According to PBEsol+U+V, Fe7Zn2O12 (I4_1/amd) (element: Fe) has an average Hubbard interaction ⟨U⟩ by the linear-response (LR) method of 6.02 eV, a mean extended Hubbard parameter V for metal–ligand pairs (linear response) of 0.93 eV and a d-orbital contribution to the valence band maximum from PBEsol+U+V of 28 %.
According to PBEsol+U+V, ferropseudobrookite (ferrous dititanate) (element: Fe) has an average Hubbard interaction ⟨U⟩ by the linear-response (LR) method of 7.41 eV, a mean extended Hubbard parameter V for metal–ligand pairs (linear response) of 1.03 eV and a d-orbital contribution to the valence band maximum from PBEsol+U+V of 34 %.
At the PBEsol+U+V level, FeMgGe2O6 (C2/c) (element: Fe) shows an average Hubbard interaction ⟨U⟩ by the linear-response (LR) method of 7.39 eV, a mean extended Hubbard parameter V for metal–ligand pairs (linear response) of 0.97 eV and a d-orbital contribution to the valence band maximum from PBEsol+U+V of 18 %.
According to PBEsol+U+V, orthorhombic VYO3 (element: V) has an average Hubbard interaction ⟨U⟩ by the linear-response (LR) method of 6.03 eV, a mean extended Hubbard parameter V for metal–ligand pairs (linear response) of 1.08 eV and a d-orbital contribution to the valence band maximum from PBEsol+U+V of 51 %.
According to PBEsol+U+V, CaLaCrVO6 (Pc) (element: V) has an average Hubbard interaction ⟨U⟩ by the linear-response (LR) method of 6.43 eV, a mean extended Hubbard parameter V for metal–ligand pairs (linear response) of 1.14 eV and a d-orbital contribution to the valence band maximum from PBEsol+U+V of 20 %.
At the PBEsol+U+V level, V2Mg2CuO8 (P2_1/c) (element: Cu) shows an average Hubbard interaction ⟨U⟩ by the linear-response (LR) method of 9.38 eV, a mean extended Hubbard parameter V for metal–ligand pairs (linear response) of 0.98 eV and a d-orbital contribution to the valence band maximum from PBEsol+U+V of 6 %.